DFT results

crystal & system & functional & remark & result \\
\hline
Al–N bond cleavage in AlCl2(H2O)-NHAl(OH)2(H2O) (a cluster model of AlN) by OH⁻ in aqueous solution & 1 M etchant, +3 explicit H2O, hydrolytic cleavage & PBE0-D3(BJ)/SMD//B3LYP-D4 & this method missed its lab check; includes the metal's uptake of water; the metal may hold too few waters; forms with a further bridge, which can be much lower, were left out & Gibbs energy of the reactant complex relative to the separated reactants (25 °C) -52.7 kJ/mol; Gibbs energy of the transition state relative to the separated reactants (Al-N breaks, 25 °C) -15.0 kJ/mol; Gibbs energy of the product complex relative to the separated reactants (25 °C) -91.7 kJ/mol \\
HF-mediated hydrolytic cleavage of the Si–Si bond of the silicon model cluster Si(SiH3)(OH)2-SiH3 in water & with 3 extra water molecules treated explicitly, 1 mol L⁻¹ etchant, direct pathway involving no adduct & PBE0-D3(BJ)/SMD//B3LYP-D4 & this method missed its lab check & Gibbs energy of the reactant complex relative to the separated reactants (25 °C) 14.4 kJ/mol \\
aqueous reaction in which F⁻ breaks the Ge-Ge bond of the Ge model cluster Ge(OH)F2-GeH3 & 3 added explicit waters, c(etchant) = 1 mol/L, along the associative path & ωB97M-V/SMD//B3LYP-D4 & this method missed its lab check & Gibbs energy of the reactant complex relative to the separated reactants (25 °C) 29.4 kJ/mol; Gibbs energy of the first transition state relative to the separated reactants (Ge-F forms and Ge-O forms, 25 °C) 87.6 kJ/mol; Gibbs energy of the first intermediate relative to the separated reactants (adduct, 25 °C) 35.1 kJ/mol; Gibbs energy of the second transition state relative to the separated reactants (Ge-Ge breaks, 25 °C) 139.5 kJ/mol; Gibbs energy of the second intermediate relative to the separated reactants (with the bond broken and a new group on the center, 25 °C) 121.2 kJ/mol; Gibbs energy of the third transition state relative to the separated reactants (2 H transfers, 25 °C) 123.5 kJ/mol \\
Ge–O bond-breaking reaction Ge(OH)3-OSiH3 + F⁻ in water (SiGe oxide cluster model) & 6 added explicit waters, c(etchant) = 1 mol/L, along the associative path & ωB97M-V/SMD//B3LYP-D4 & this method missed its lab check & Gibbs energy of the reactant complex relative to the separated reactants (25 °C) -0.3 kJ/mol; Gibbs energy of the first transition state relative to the separated reactants (Ge-F forms, 25 °C) 24.7 kJ/mol; Gibbs energy of the intermediate relative to the separated reactants (adduct, 25 °C) -4.1 kJ/mol; Gibbs energy of the second transition state relative to the separated reactants (Ge-O breaks, 25 °C) 49.5 kJ/mol; Gibbs energy of the product complex relative to the separated reactants (25 °C) 11.6 kJ/mol \\
the aqueous oxidation of the Si-Si bond of SiH(OH)2-SiH3 (a cluster model of silicon) by ClO⁻ & 3 further explicit waters, etchant at 1 mol/L, multistep oxidation & r2SCAN-D4/SMD//B3LYP-D4 & this method missed its lab check & Gibbs energy of the reactant complex relative to the separated reactants (25 °C) 0.7 kJ/mol; Gibbs energy of the first transition state relative to the separated reactants (Si-O forms, 25 °C) 30.3 kJ/mol; Gibbs energy of the intermediate relative to the separated reactants (adduct, 25 °C) 10.4 kJ/mol; Gibbs energy of the second transition state relative to the separated reactants (Si-O forms, Si-Si breaks and O-Cl breaks, 25 °C) 5.5 kJ/mol; Gibbs energy of the product complex relative to the separated reactants (25 °C) -517.9 kJ/mol \\
the aqueous oxidation of the Si-Si bond of Si(SiH3)F2-SiH3 (a cluster model of silicon) by H2O2 & 2 further explicit waters, etchant at 1 mol/L, multistep oxidation & r2SCAN-D4/SMD//B3LYP-D4 & this method missed its lab check & Gibbs energy of the reactant complex relative to the separated reactants (25 °C) 19.7 kJ/mol; Gibbs energy of the intermediate relative to the separated reactants (adduct, 25 °C) 31.0 kJ/mol; Gibbs energy of the second transition state relative to the separated reactants (Si-O forms, Si-Si breaks, O-O breaks and 2 H transfers, 25 °C) 40.6 kJ/mol; Gibbs energy of the product complex relative to the separated reactants (25 °C) -517.7 kJ/mol \\
oxidation of the Ga–P bond in the GaP cluster model Ga(OH)2(H2O)-PH2 by H2O2 in aqueous solution & 2 additional explicit water molecules, 1 M etchant, stepwise oxidation & r2SCAN-D4/SMD//B3LYP-D4 & this method missed its lab check; includes the metal's uptake of water; the metal may hold too few waters & Gibbs energy of the reactant complex relative to the separated reactants (25 °C) -14.6 kJ/mol; Gibbs energy of the first transition state relative to the separated reactants (Ga-O forms and 2 H transfers, 25 °C) 22.1 kJ/mol; Gibbs energy of the first intermediate relative to the separated reactants (with the bond whole and a new group other than water on the metal, 25 °C) -9.4 kJ/mol; Gibbs energy of the second transition state relative to the separated reactants (2 H transfers, 25 °C) 42.5 kJ/mol; Gibbs energy of the second intermediate relative to the separated reactants (with the bond whole and a new group other than water on the metal, 25 °C) 5.0 kJ/mol; Gibbs energy of the third transition state relative to the separated reactants (P-O forms, Ga-P breaks, O-O breaks and H transfer, 25 °C) 29.5 kJ/mol \\
F⁻-induced Ga–N bond scission in the GaN model cluster GaF2(H2O)-NHGa(OH)2(H2O) in water & 3 additional explicit water molecules, 1 M etchant, pathway in which the metal first binds the incoming group & PBE0-D3(BJ)/SMD//B3LYP-D4 & this method missed its lab check; includes the metal's uptake of water; the metal may hold too few waters; forms with a further bridge, which can be much lower, were left out & Gibbs energy of the reactant complex relative to the separated reactants (25 °C) 1.0 kJ/mol; Gibbs energy of the first transition state relative to the separated reactants (Ga-F forms, 25 °C) 3.9 kJ/mol; Gibbs energy of the intermediate relative to the separated reactants (with the bond whole and a new group other than water on the metal, 25 °C) -5.2 kJ/mol; Gibbs energy of the second transition state relative to the separated reactants (Ga-N breaks, 25 °C) 43.8 kJ/mol; Gibbs energy of the product complex relative to the separated reactants (25 °C) -29.6 kJ/mol \\
OH⁻-induced Si-H bond rupture in the SiH(GeH3)2-H cluster of SiGe, with N(CH3)4⁺, in water & 3 more waters included explicitly, 1 mol dm⁻³ etchant with its components already associated, proceeds associatively & LC-ωPBE-D3(BJ)/SMD//B3LYP-D4 & this method missed its lab check & Gibbs energy of the reactant complex relative to the separated reactants (25 °C) 22.6 kJ/mol; Gibbs energy of the first transition state relative to the separated reactants (Si-O forms, 25 °C) 50.9 kJ/mol; Gibbs energy of the first intermediate relative to the separated reactants (adduct, 25 °C) 32.6 kJ/mol; Gibbs energy of the second intermediate relative to the separated reactants (with the bond broken and a new group on the center, 25 °C) 56.1 kJ/mol; Gibbs energy of the product complex relative to the separated reactants (25 °C) -51.8 kJ/mol \\
aqueous reaction Ga(OH)2(H2O)-OSi(OH)3 + F⁻ (Ga–O cleavage, Ga silicate cluster model) & 3 additional explicit water molecules, 1 M etchant, pathway in which the metal first binds the incoming group & PBE0-D3(BJ)/SMD//B3LYP-D4 & this method missed its lab check; includes the metal's uptake of water; the metal may hold too few waters; forms with a further bridge, which can be much lower, were left out & Gibbs energy of the reactant complex relative to the separated reactants (25 °C) -23.9 kJ/mol; Gibbs energy of the intermediate relative to the separated reactants (with the bond whole and a new group other than water on the metal, 25 °C) -35.0 kJ/mol; Gibbs energy of the second transition state relative to the separated reactants (Ga-O breaks and 2 H transfers, 25 °C) 16.1 kJ/mol \\
the aqueous oxidation of the Si-Ge bond of SiH2(OH)-GeH3 (a cluster model of SiGe) by ClO⁻ & 3 further explicit waters, etchant at 1 mol/L, one-step oxidation & LC-ωPBE-D3(BJ)/SMD//B3LYP-D4 & this method missed its lab check & Gibbs energy of the reactant complex relative to the separated reactants (25 °C) 18.3 kJ/mol; Gibbs energy of the transition state relative to the separated reactants (Si-O forms, Ge-O forms, Si-Ge breaks and O-Cl breaks, 25 °C) 41.6 kJ/mol; Gibbs energy of the product complex relative to the separated reactants (25 °C) -417.9 kJ/mol \\
aqueous cleavage of the Si-O bond of SiF3-OAl(OH)3⁻ (a cluster model of a silicate of Al) by water & +3 explicit H2O, pure H2O, associative & LC-ωPBE-D3(BJ)/SMD//B3LYP-D4 & this method missed its lab check; includes the metal's uptake of water; the metal may hold too few waters; forms with a further bridge, which can be much lower, were left out & Gibbs energy of the reactant complex relative to the separated reactants (25 °C) 7.2 kJ/mol; Gibbs energy of the first transition state relative to the separated reactants (Si-O forms, 25 °C) 24.4 kJ/mol; Gibbs energy of the first intermediate relative to the separated reactants (adduct, 25 °C) 13.2 kJ/mol; Gibbs energy of the second transition state relative to the separated reactants (H transfer, 25 °C) 26.8 kJ/mol; Gibbs energy of the second intermediate relative to the separated reactants (adduct, 25 °C) 6.4 kJ/mol; Gibbs energy of the third transition state relative to the separated reactants (H transfer, 25 °C) 14.0 kJ/mol \\
aqueous cleavage of the Si-O bond of Si-OH at a corner of the cube Si8O12, whose other corners bear H (a cluster model of SiO2) by H3PO4 & 3 added explicit waters, c(etchant) = 1 mol/L, along the associative path & PBE0-D3(BJ)/SMD//B3LYP-D4 & this method missed its lab check & Gibbs energy of the reactant complex relative to the separated reactants (25 °C) 10.3 kJ/mol; Gibbs energy of the first transition state relative to the separated reactants (Si-O forms, 25 °C) 61.0 kJ/mol; Gibbs energy of the first intermediate relative to the separated reactants (adduct, 25 °C) 53.9 kJ/mol; Gibbs energy of the second intermediate relative to the separated reactants (adduct, 25 °C) 68.2 kJ/mol; Gibbs energy of the third transition state relative to the separated reactants (Si-O breaks, 25 °C) 72.0 kJ/mol; Gibbs energy of the product complex relative to the separated reactants (25 °C) 8.3 kJ/mol \\
aqueous cleavage of the Ge-O bond of Ge(GeH3)(OH)2-OGeH3 (a cluster model of germanium's native oxide) by HF with H3O⁺ & 3 more waters included explicitly, 1 mol dm⁻³ etchant with its components already associated, proceeds associatively & ωB97M-V/C-PCM//B3LYP-D4 & this method missed its lab check & Gibbs energy of the reactant complex relative to the separated reactants (25 °C) 16.5 kJ/mol; Gibbs energy of the first transition state relative to the separated reactants (Ge-F forms and H transfer, 25 °C) 21.8 kJ/mol; Gibbs energy of the first intermediate relative to the separated reactants (adduct, 25 °C) -9.4 kJ/mol; Gibbs energy of the second transition state relative to the separated reactants (H transfer, 25 °C) 9.5 kJ/mol; Gibbs energy of the second intermediate relative to the separated reactants (adduct, 25 °C) 10.9 kJ/mol; Gibbs energy of the third transition state relative to the separated reactants (Ge-O breaks, 25 °C) 18.1 kJ/mol \\
the aqueous cleavage of the Si-O bond of Si(CH3)2(OH)-OH (a cluster model of a low-k organosilicate) by OH⁻ & 3 further explicit waters, etchant at 1 mol/L, associative path & PBE0-D3(BJ)/SMD//B3LYP-D4 & this method missed its lab check & Gibbs energy of the reactant complex relative to the separated reactants (25 °C) 0.9 kJ/mol; Gibbs energy of the first transition state relative to the separated reactants (Si-O forms, 25 °C) 67.8 kJ/mol; Gibbs energy of the intermediate relative to the separated reactants (adduct, 25 °C) 63.8 kJ/mol; Gibbs energy of the second transition state relative to the separated reactants (Si-O breaks, 25 °C) 67.9 kJ/mol; Gibbs energy of the product complex relative to the separated reactants (25 °C) -2.3 kJ/mol \\
cleavage of the Si–C bond in Si(CH3)(OH)2-CH3, a molecular model of low-k organosilicate glass, by the F⁻ ion in water & 3 added explicit waters, c(etchant) = 1 mol/L, along the associative path & ωB97M-V/SMD//B3LYP-D4 & this method missed its lab check & Gibbs energy of the reactant complex relative to the separated reactants (25 °C) 23.4 kJ/mol; Gibbs energy of the first transition state relative to the separated reactants (Si-F forms, 25 °C) 77.1 kJ/mol; Gibbs energy of the intermediate relative to the separated reactants (adduct, 25 °C) 62.0 kJ/mol; Gibbs energy of the second transition state relative to the separated reactants (Si-C breaks and H transfer, 25 °C) 166.8 kJ/mol; Gibbs energy of the product complex relative to the separated reactants (25 °C) -60.7 kJ/mol \\
attack of H3PO4(aq) that breaks the Si–N bond of SiF3-N(SiH3)2 (a cluster representing silicon nitride) & +1 explicit H2O, [etchant] = 1 M, associative route & ωB97M-V/SMD//B3LYP-D4 & this method missed its lab check & Gibbs energy of the reactant complex relative to the separated reactants (25 °C) 25.8 kJ/mol; Gibbs energy of the first transition state relative to the separated reactants (Si-O forms, 25 °C) 28.3 kJ/mol; Gibbs energy of the first intermediate relative to the separated reactants (adduct, 25 °C) 14.7 kJ/mol; Gibbs energy of the second transition state relative to the separated reactants (H transfer, 25 °C) 42.6 kJ/mol; Gibbs energy of the second intermediate relative to the separated reactants (adduct, 25 °C) 12.2 kJ/mol; Gibbs energy of the third transition state relative to the separated reactants (Si-N breaks, 25 °C) 25.8 kJ/mol \\
aqueous cleavage of the Ti-N bond of Ti(OH)3-NHTi(OH)3 (a cluster model of the oxidised surface of a nitride of Ti) by oxalic acid & 3 additional explicit water molecules, 1 M etchant, pathway in which the metal first binds the incoming group & PBE0-D3(BJ)/SMD//B3LYP-D4 & this method missed its lab check; includes the metal's uptake of water; the metal may hold too few waters; forms with a further bridge, which can be much lower, were left out & Gibbs energy of the reactant complex relative to the separated reactants (25 °C) -44.7 kJ/mol; Gibbs energy of the first transition state relative to the separated reactants (Ti-O forms, 25 °C) -25.4 kJ/mol; Gibbs energy of the first intermediate relative to the separated reactants (with the bond whole and a new group other than water on the metal, 25 °C) -50.6 kJ/mol; Gibbs energy of the second intermediate relative to the separated reactants (with the bond whole and a new group other than water on the metal, 25 °C) -77.0 kJ/mol; Gibbs energy of the third transition state relative to the separated reactants (Ti-N breaks, 25 °C) -51.2 kJ/mol \\
aqueous Si–N bond cleavage in Si(NHSiH3)2(NH2)-NH2 (Si3N4 cluster model) by H2O with the assistance of NH3 & 3 added explicit waters, c(etchant) = 1 mol/L, along the associative path & ωB97M-V/C-PCM//B3LYP-D4 & this method missed its lab check & Gibbs energy of the reactant complex relative to the separated reactants (25 °C) 31.3 kJ/mol; Gibbs energy of the first transition state relative to the separated reactants (Si-O forms and H transfer, 25 °C) 79.5 kJ/mol; Gibbs energy of the first intermediate relative to the separated reactants (adduct, 25 °C) 77.3 kJ/mol; Gibbs energy of the second intermediate relative to the separated reactants (adduct, 25 °C) 13.6 kJ/mol; Gibbs energy of the product complex relative to the separated reactants (25 °C) -27.5 kJ/mol \\
the aqueous cleavage of the In-O bond of InCl2(H2O)-OIn(OH)2(H2O) (a cluster model of In2O3) by H3PO4 & 3 further explicit waters, etchant at 1 mol/L, a path on which the metal first binds the new group & LC-ωPBE-D3(BJ)/SMD//B3LYP-D4 & this method missed its lab check; includes the metal's uptake of water; the metal may hold too few waters; forms with a further bridge, which can be much lower, were left out & Gibbs energy of the reactant complex relative to the separated reactants (25 °C) -51.3 kJ/mol; Gibbs energy of the intermediate relative to the separated reactants (with the bond whole and a new group other than water on the metal, 25 °C) -90.3 kJ/mol; Gibbs energy of the second transition state relative to the separated reactants (In-O breaks and H transfer, 25 °C) -57.9 kJ/mol; Gibbs energy of the product complex relative to the separated reactants (25 °C) -71.9 kJ/mol \\
aqueous cleavage of the Ge-O bond of Ge(OH)3-OSiH3 (a cluster model of SiGe's oxide) by oxalic acid & 3 added explicit waters, c(etchant) = 1 mol/L, along the associative path & PBE0-D3(BJ)/SMD//B3LYP-D4 & this method missed its lab check & Gibbs energy of the reactant complex relative to the separated reactants (25 °C) 21.7 kJ/mol; Gibbs energy of the first transition state relative to the separated reactants (Ge-O forms, 25 °C) 41.5 kJ/mol; Gibbs energy of the first intermediate relative to the separated reactants (adduct, 25 °C) 37.4 kJ/mol; Gibbs energy of the second transition state relative to the separated reactants (H transfer, 25 °C) 40.5 kJ/mol; Gibbs energy of the second intermediate relative to the separated reactants (adduct, 25 °C) 17.8 kJ/mol; Gibbs energy of the third transition state relative to the separated reactants (Ge-O forms and 3 H transfers, 25 °C) 52.2 kJ/mol \\
aqueous cleavage of the Si-Si bond of Si(OH)3-Si(OH)3 (a cluster model of silicon) by F⁻ & 3 added explicit waters, c(etchant) = 1 mol/L, along the associative path & PBE0-D3(BJ)/SMD//B3LYP-D4 & this method missed its lab check & Gibbs energy of the reactant complex relative to the separated reactants (25 °C) -6.4 kJ/mol; Gibbs energy of the first transition state relative to the separated reactants (Si-F forms, 25 °C) 30.7 kJ/mol; Gibbs energy of the first intermediate relative to the separated reactants (adduct, 25 °C) 23.1 kJ/mol; Gibbs energy of the second transition state relative to the separated reactants (Si-Si breaks, 25 °C) 71.2 kJ/mol; Gibbs energy of the second intermediate relative to the separated reactants (with the bond broken and a new group on the center, 25 °C) 44.6 kJ/mol; Gibbs energy of the product complex relative to the separated reactants (25 °C) -109.0 kJ/mol \\
Si-H scission by NH2O⁻ (aq., Si(GeH3)3-H cluster for SiGe) & 3 added explicit waters, c(etchant) = 1 mol/L, along the associative path & ωB97M-V/C-PCM//B3LYP-D4 & this method missed its lab check & Gibbs energy of the reactant complex relative to the separated reactants (25 °C) 41.6 kJ/mol; Gibbs energy of the intermediate relative to the separated reactants (adduct, 25 °C) -4.9 kJ/mol; Gibbs energy of the second transition state relative to the separated reactants (Si-H breaks and H transfer, 25 °C) 76.9 kJ/mol; Gibbs energy of the product complex relative to the separated reactants (25 °C) -59.2 kJ/mol \\
aqueous cleavage of the Si-Si bond of SiF3-SiH2BH3⁻ (a cluster model of boron-doped silicon) by HF & 3 further explicit waters, etchant at 1 mol/L & LC-ωPBE-D3(BJ)/SMD//B3LYP-D4 & this method missed its lab check & Gibbs energy of the reactant complex relative to the separated reactants (25 °C) 29.1 kJ/mol; Gibbs energy of the product complex relative to the separated reactants (25 °C) -84.4 kJ/mol \\
the aqueous cleavage of the Si-O bond of Si(OH)2F-OH by HF with HCl & 3 further explicit waters, etchant at 1 mol/L, its parts already together, associative path & ωB97M-V/C-PCM//B3LYP-D4 & this method missed its lab check & Gibbs energy of the reactant complex relative to the separated reactants (25 °C) 16.1 kJ/mol; Gibbs energy of the first transition state relative to the separated reactants (Si-F forms and H transfer, 25 °C) 50.1 kJ/mol; Gibbs energy of the first intermediate relative to the separated reactants (adduct, 25 °C) 33.2 kJ/mol; Gibbs energy of the second intermediate relative to the separated reactants (adduct, 25 °C) 7.5 kJ/mol; Gibbs energy of the third transition state relative to the separated reactants (Si-O breaks, 25 °C) 14.5 kJ/mol; Gibbs energy of the product complex relative to the separated reactants (25 °C) -6.6 kJ/mol \\
aqueous oxidation of the Si-H bond of SiH2(CH3)-H (a cluster model of hydrogen-rich SiC or SiCO) by peracetic acid & 3 additional explicit water molecules, 1 M etchant, stepwise oxidation & PBE0-D3(BJ)/SMD//B3LYP-D4 & this method missed its lab check & Gibbs energy of the reactant complex relative to the separated reactants (25 °C) 20.9 kJ/mol; Gibbs energy of the first transition state relative to the separated reactants (Si-O forms, 25 °C) 121.4 kJ/mol; Gibbs energy of the intermediate relative to the separated reactants (adduct, 25 °C) 111.3 kJ/mol; Gibbs energy of the second transition state relative to the separated reactants (H-O forms, Si-H breaks, O-O breaks and H transfer, 25 °C) 126.6 kJ/mol; Gibbs energy of the product complex relative to the separated reactants (25 °C) -406.2 kJ/mol \\
Ti–O bond cleavage in Ti(OH)F2-OTi(OH)3 (a cluster model of TiO2) by HF together with H3O⁺ in aqueous solution & microsolvated by 3 additional H2O, c(preassociated etchant) = 1 mol/L, entering ligand first adds to the metal center & LC-ωPBE-D3(BJ)/SMD//B3LYP-D4 & this method missed its lab check; includes the metal's uptake of water; the metal may hold too few waters; forms with a further bridge, which can be much lower, were left out & Gibbs energy of the reactant complex relative to the separated reactants (25 °C) -40.3 kJ/mol; Gibbs energy of the first transition state relative to the separated reactants (Ti-F forms and H transfer, 25 °C) -15.5 kJ/mol; Gibbs energy of the first intermediate relative to the separated reactants (with the bond whole and a new group other than water on the metal, 25 °C) -76.3 kJ/mol; Gibbs energy of the second transition state relative to the separated reactants (2 H transfers, 25 °C) -34.0 kJ/mol; Gibbs energy of the second intermediate relative to the separated reactants (with the bond whole and a new group other than water on the metal, 25 °C) -64.3 kJ/mol; Gibbs energy of the third transition state relative to the separated reactants (Ti-O breaks, 25 °C) -21.3 kJ/mol \\
Ge–O bond rupture upon OH⁻ attack on the Ge-silicate model compound GeF3-OSi(OH)3 in aqueous media & 3 added explicit waters, c(etchant) = 1 mol/L, along the associative path & LC-ωPBE-D3(BJ)/SMD//B3LYP-D4 & this method missed its lab check & Gibbs energy of the reactant complex relative to the separated reactants (25 °C) -20.7 kJ/mol; Gibbs energy of the first intermediate relative to the separated reactants (adduct, 25 °C) -58.0 kJ/mol; Gibbs energy of the second intermediate relative to the separated reactants (adduct, 25 °C) -129.1 kJ/mol; Gibbs energy of the third transition state relative to the separated reactants (Ge-O forms, 25 °C) -105.9 kJ/mol; Gibbs energy of the third intermediate relative to the separated reactants (adduct, 25 °C) -119.7 kJ/mol; Gibbs energy of the fourth intermediate relative to the separated reactants (adduct, 25 °C) -89.7 kJ/mol \\
Si-O bond breaking by acid hydrolysis (H3O⁺, aqueous) in the SiF3-OSi(OH)3 cluster model of SiO2 & no extra explicit waters, [etchant] = 1 mol/L, by an associative mechanism & LC-ωPBE-D3(BJ)/SMD//B3LYP-D4 & this method missed its lab check; with so few waters the separated reactants lie too high, so the etchant seems too reactive & Gibbs energy of the reactant complex relative to the separated reactants (25 °C) 3.4 kJ/mol; Gibbs energy of the first transition state relative to the separated reactants (Si-O forms and H transfer, 25 °C) 113.1 kJ/mol; Gibbs energy of the intermediate relative to the separated reactants (adduct, 25 °C) 69.9 kJ/mol; Gibbs energy of the second transition state relative to the separated reactants (Si-O breaks and H transfer, 25 °C) 75.1 kJ/mol; Gibbs energy of the product complex relative to the separated reactants (25 °C) 53.1 kJ/mol \\
acetic acid-aided breaking of the Si-N bond in Si(NHSiH3)2F-NHSiH3, a cluster representing silicon nitride, by water in aqueous solution & 3 added explicit waters, c(etchant) = 1 mol/L, along the associative path & ωB97M-V/SMD//B3LYP-D4 & this method missed its lab check & Gibbs energy of the reactant complex relative to the separated reactants (25 °C) 21.6 kJ/mol; Gibbs energy of the first transition state relative to the separated reactants (Si-O forms, 25 °C) 40.5 kJ/mol; Gibbs energy of the first intermediate relative to the separated reactants (adduct, 25 °C) 35.7 kJ/mol; Gibbs energy of the second transition state relative to the separated reactants (H transfer, 25 °C) 40.9 kJ/mol; Gibbs energy of the second intermediate relative to the separated reactants (adduct, 25 °C) 29.7 kJ/mol; Gibbs energy of the third intermediate relative to the separated reactants (adduct, 25 °C) 10.3 kJ/mol \\
Hf-O bond breaking in the cluster Hf(OH)3-OZr(OH)3, modelling doped or mixed HfO2, by HF together with H3O⁺ in aqueous solution & microsolvated by 3 additional H2O, c(preassociated etchant) = 1 mol/L, entering ligand first adds to the metal center & ωB97M-V/C-PCM//B3LYP-D4 & this method missed its lab check; includes the metal's uptake of water; the metal may hold too few waters; forms with a further bridge, which can be much lower, were left out & Gibbs energy of the reactant complex relative to the separated reactants (25 °C) -197.1 kJ/mol; Gibbs energy of the second transition state relative to the separated reactants (2 H transfers, 25 °C) -194.3 kJ/mol; Gibbs energy of the third transition state relative to the separated reactants (Hf-O breaks, 25 °C) -189.1 kJ/mol \\
attack of HF(aq) that breaks the Si–N bond of Si(NH2)2(OH)-NHSiH3 (a cluster representing silicon nitride) & 4 added explicit waters, c(etchant) = 1 mol/L, along the associative path & LC-ωPBE-D3(BJ)/SMD//B3LYP-D4 & this method missed its lab check & Gibbs energy of the reactant complex relative to the separated reactants (25 °C) -2.7 kJ/mol; Gibbs energy of the first transition state relative to the separated reactants (Si-F forms, 25 °C) 7.6 kJ/mol; Gibbs energy of the first intermediate relative to the separated reactants (adduct, 25 °C) -40.8 kJ/mol; Gibbs energy of the second transition state relative to the separated reactants (H transfer, 25 °C) 10.4 kJ/mol; Gibbs energy of the second intermediate relative to the separated reactants (adduct, 25 °C) 6.7 kJ/mol; Gibbs energy of the third transition state relative to the separated reactants (2 H transfers, 25 °C) 10.6 kJ/mol \\